Calculated properties

Task: estimate the rev-vdW-DF2 result for the Al(CH2CHCH2)(CH3)2* fragmentation step giving Al(CH2CHCH2)(CH3)* + CH3* on a CoAl(110) slab with an Al/Co mixed termination (remark: this method missed its lab check; the path may not begin at the reactant's pose).
Answer: transition-state energy referenced to the vapour-phase reactant -2.34 eV

Q: What does RPBE//rev-vdW-DF2 give for the reaction AlH(CH3)2* → Al(CH3)2* + H* on Al/Ir-terminated IrAl(110) (remark: it probably has a faster way to split)?
A: The transition-state energy referenced to the vapour-phase reactant is -1.82 eV.

Task: estimate the RPBE//rev-vdW-DF2 result for the reaction RuCp2* → Ru(Cp)* + (Cp)* on Ru(0001) precovered with 1.9 (Cp) per nm² (surface cell area 1.59 nm²) (remark: DFT didn't follow the whole path).
Answer: transition-state energy referenced to the vapour-phase reactant 2.71 eV

Q: What does r2SCAN+rVV10//rev-vdW-DF2 give for C2H4* → CH2CH* + H* on Rh(111) precovered with 6.0 CH3C/nm² (surface cell area 1.01 nm²) (remark: the same calculation in rev-vdW-DF2 missed its lab check on clean surfaces' barriers; any barrier to entering the layer is left out; the slab's lower magnetic state isn't used)?
A: The transition-state energy referenced to the vapour-phase reactant is -0.57 eV.

Task: estimate the r2SCAN+rVV10//rev-vdW-DF2 result for the decomposition of surface-bound H2O to surface-bound OH and H on Mo(110) with 15.2 coadsorbed O atoms per nm² (surface cell area 1.12 nm²) (remark: the same calculation in rev-vdW-DF2 missed its lab check on clean surfaces' barriers; the barrier may be too high, as the path starts above the reactants' lowest state; the surface itself rearranges; the layer rearranges into a higher form than its reference, and a lower one may exist).
Answer: transition-state energy referenced to the vapour-phase reactant 3.37 eV and ΔETS relative to the clean surface (gas-phase reference for both) 3.79 eV

Task: estimate the optB88-vdW//rev-vdW-DF2 result for the reaction Cu(dmap)2* → Cu(dmap)* + dmap* on Al-terminated θ-CuAl2(001) precovered with 3.8 CH3 per nm² (1.83 nm² cell, dmap: 1-dimethylamino-2-propoxide) (remark: the same calculation in rev-vdW-DF2 missed its lab check on clean surfaces' barriers; the saddle has no imaginary mode on a rigid slab; the surface itself rearranges; the layer rearranges into a higher form than its reference, and a lower one may exist; the search may have missed a lower arrangement of the layer).
Answer: transition-state energy referenced to the vapour-phase reactant -4.84 eV

Q: What does optB88-vdW//rev-vdW-DF2 give for Si3H8* → SiH3SiH2SiH2* + H* on Si-terminated C54-TiSi2(111) with 10.3 Cl/nm² preadsorbed (surface cell area 1.36 nm²) (remark: the same calculation in rev-vdW-DF2 missed its lab check on clean surfaces' barriers; the layer has a lower arrangement that the search missed; the surface itself rearranges; counts from the reactant's rearranged layer; the top may be too high, as its layer is in a higher form than the reactant's; may include a further rebuilding of the surface)?
A: The transition-state energy referenced to the vapour-phase reactant is 1.68 eV.

Task: estimate the optB88-vdW//rev-vdW-DF2 result for hydrogen loss from adsorbed NH3 (NH3* → NH2* + H*) on the Ir(111) slab carrying 1.9 preadsorbed C5H4Me groups per nm² (surface cell area 1.61 nm²) (remark: the same calculation in rev-vdW-DF2 missed its lab check on clean surfaces' barriers; any barrier to entering the layer is left out).
Answer: transition-state energy referenced to the vapour-phase reactant 0.21 eV

Q: What does RPBE//rev-vdW-DF2 give for *SiCl3CH3 → *SiCl2CH3 + *Cl over W(110)?
A: The transition-state energy referenced to the vapour-phase reactant is 0.83 eV.

Q: What does rev-vdW-DF2 give for the AlH2Cl* → AlHCl* + H* step on the Al-terminated γ-TiAl(110) slab (remark: this method missed its lab check)?
A: The transition-state energy referenced to the vapour-phase reactant is -1.96 eV.

Task: estimate the optB88-vdW//rev-vdW-DF2 result for loss of one H atom from adsorbed SiHI3 to the surface, forming SiI3* and H*, on Si-terminated MoSi2(112) in the tetragonal phase (remark: the same calculation in rev-vdW-DF2 missed its lab check; further bonds break past the saddle).
Answer: transition-state energy referenced to the vapour-phase reactant -0.60 eV

Q: What does RPBE//rev-vdW-DF2 give for cleavage of chlorine from surface-bound SiCl4, with SiCl3 and Cl both staying adsorbed, on NiSi2(111) terminated by silicon?
A: The transition-state energy referenced to the vapour-phase reactant is 1.28 eV.

Task: estimate the r2SCAN+rVV10//rev-vdW-DF2 result for SiCl3OC(CH3)(CHC(CH3)(O))* → acac* + SiCl3* on the Si-terminated (011) surface of MnP-type RhSi (b < a < c) (acac: acetylacetonate) (remark: the same calculation in rev-vdW-DF2 missed its lab check).
Answer: transition-state energy referenced to the vapour-phase reactant -0.67 eV

Task: estimate the r2SCAN+rVV10//rev-vdW-DF2 result for *Si3H8 → *SiH3SiH2 + *SiH3 on the Si-terminated (111) facet of CoSi2 (remark: the same calculation in rev-vdW-DF2 missed its lab check).
Answer: transition-state energy referenced to the vapour-phase reactant 0.24 eV

Q: What does RPBE//rev-vdW-DF2 give for the reaction CoCp2* → Co(cyclo[CCHCHCHCH])(Cp)* + H* on Co/Si-terminated CoSi(100) precovered with 20.5 Co per nm² (surface cell area 1.56 nm²) (remark: may include the slab's own magnetism)?
A: The transition-state energy referenced to the vapour-phase reactant is 0.81 eV and the ΔETS relative to the clean surface (gas-phase reference for both) is 0.71 eV.

Task: estimate the r2SCAN+rVV10//rev-vdW-DF2 result for the Si3H8* → SiH3SiHSiH3* + H* step on the Ni-terminated δ-Ni2Si(100) slab (axes b < a < c) (remark: the same calculation in rev-vdW-DF2 missed its lab check; the barrier may be too low, as DFT didn't follow the whole path; it probably has a faster way to split).
Answer: transition-state energy referenced to the vapour-phase reactant -3.42 eV

Q: What does rev-vdW-DF2 give for the reaction AlH3(N(CH3)3)* → AlH3* + N(CH3)3* on Al/Ni-terminated NiAl(110) precovered with 6.4 Cl per nm² (surface cell area 0.94 nm²) (remark: this method missed its lab check on clean surfaces' barriers; the search may have missed a lower arrangement of the layer; only an estimate, as no saddle converged)?
A: The transition-state energy referenced to the vapour-phase reactant is -1.15 eV.

Task: estimate the optB88-vdW//rev-vdW-DF2 result for the reaction RuO4* → RuO3* + O* on Al-terminated RuAl(100) precovered with 2.8 CH3 per nm² (surface cell area 1.07 nm²) (remark: the same calculation in rev-vdW-DF2 missed its lab check on clean surfaces' barriers; the barrier may be too high, as the path starts above the reactants' lowest state).
Answer: transition-state energy referenced to the vapour-phase reactant -7.14 eV and ΔETS relative to the clean surface (gas-phase reference for both) 0.44 eV

Q: What does optB88-vdW//rev-vdW-DF2 give for the surface dissociation step C2H2* + * → CHC* + H* on Hf/N-terminated HfN(100) (remark: the same calculation in rev-vdW-DF2 missed its lab check)?
A: The transition-state energy referenced to the vapour-phase reactant is -0.99 eV.

Task: estimate the RPBE//rev-vdW-DF2 result for the reaction HCOOH* → HCO* + OH* on Cu(111).
Answer: transition-state energy referenced to the vapour-phase reactant 1.80 eV

Task: estimate the RPBE//rev-vdW-DF2 result for the surface reaction SiH3F* → SiH3* + F* on the Si-terminated IrSi(011) surface (axes b < a < c) (remark: it probably has a faster way to split).
Answer: transition-state energy referenced to the vapour-phase reactant 0.73 eV

Task: estimate the optB88-vdW//rev-vdW-DF2 result for cyclo[CH(SiH3)CHCHCHCH]* -> (Cp)* + SiH3* on Si-terminated TaSi2(10-12) (remark: the same calculation in rev-vdW-DF2 missed its lab check).
Answer: transition-state energy referenced to the vapour-phase reactant -0.69 eV

Task: estimate the RPBE//rev-vdW-DF2 result for the reaction CH3CH(CH3)CH(CH3)CH3* → CH3CH(CH3)C(CH3)CH3* + H* on Ru/Si-terminated CsCl-type RuSi(110) (remark: the barrier may be too low, as DFT didn't follow the whole path).
Answer: transition-state energy referenced to the vapour-phase reactant 2.23 eV

Task: estimate the RPBE//rev-vdW-DF2 result for the reaction AlI* → Al* + I* on Al-terminated Al3Ta(110) (remark: the saddle has no imaginary mode on a rigid slab).
Answer: transition-state energy referenced to the vapour-phase reactant -1.14 eV

Q: What does RPBE//rev-vdW-DF2 give for the elementary step Ni(CO)4* → Ni(CO)3* + CO* on the Ni/Si termination of NiSi(111) in the presence of 2.6 preadsorbed Si atoms/nm² (surface cell area 1.16 nm²) (remark: only an estimate, as no saddle converged)?
A: The transition-state energy referenced to the vapour-phase reactant is 1.34 eV.